[SevenNet-l3i5 (machine-learned potential)] tetragonal Sc3TaCo4 (space group No. 123), neutral Ta_{Co} (8-fold site), 32-atom host supercell, chemical potentials taken from the elemental phases: formation enthalpy = 2.78 eV
[r²SCAN+rVV10] orthorhombic SnClBr (space group No. 62), neutral Br_{Cl}, 24-atom host supercell, chemical potentials taken from the elemental phases: formation enthalpy = 0.35 eV
[r2SCAN] Y2Pt4Al3Ge (space group P-4m2), neutral Y vacancy, 30-atom cell, from the pure elements: formation enthalpy = 4.17 eV
[PBEsol] monoclinic Sc6S5 (space group No. 12), neutral V_{Sc} (site 2 of 2), 33-atom simulation cell, S-rich chemical potentials: formation enthalpy = -1.57 eV
[PET-MAD-S 1.6 (machine-learned potential)] CaY3Si8 (space group P-4m2), neutral Si vacancy (site 2 of 4), 48-atom cell, from the pure elements: formation enthalpy = -0.28 eV
[HSE06] BaAu2GeSn (space group P4/nmm), neutral Ge vacancy, 30-atom cell, from the pure elements (remark: doubtful: it includes the strain energy of another functional's geometry): formation enthalpy = 1.20 eV
[r2SCAN] Y6ZrO12 (space group R-3), neutral O vacancy (next to 3 Y and 1 Zr), 38-atom cell, from the pure elements: formation enthalpy = -0.40 eV
[TM] hexagonal RbScTe2 (space group No. 194), neutral V_{Rb}, 32-atom host supercell, chemical potentials taken from the elemental phases (remark: doubtful: it includes the strain energy of another functional's geometry): formation enthalpy = 2.36 eV
[HSE06] MgPt6Bi (space group P4/mmm), neutral Pt vacancy (next to 4 Mg and 8 Pt), 32-atom cell, from the pure elements (remark: doubtful: it includes the strain energy of another functional's geometry): formation enthalpy = 1.93 eV
[PET-OMAD-S (machine-learned potential)] Nb4AsP3 (space group Pc), neutral As-on-P antisite (site 1 of 3), 32-atom cell, from the pure elements: formation enthalpy = 0.79 eV
[MACE-MPA-0 (machine-learned potential)] monoclinic ordered Ga0.375Al0.625As (space group No. 8), neutral V_{Al} (site 4 of 4), 32-atom host supercell, chemical potentials taken from the elemental phases: formation enthalpy = 3.11 eV
[SevenNet-l3i5 (machine-learned potential)] tetragonal Sc4MoAl3 (space group No. 139), neutral Sc_{Al} (8-fold site), 32-atom host supercell, chemical potentials taken from the elemental phases: formation enthalpy = 1.35 eV